DFT results

[r²SCAN] HfNbCGa in #186, fixed HfNbCSn cell: electronic DOS in a window of about ±0.2 eV centered on the Fermi energy = 0.301 states/eV per atom
[HSE] SnCdAg2Br6 in #146, fixed Na2CdSnBr6 cell: computed E_gap = 3.03 eV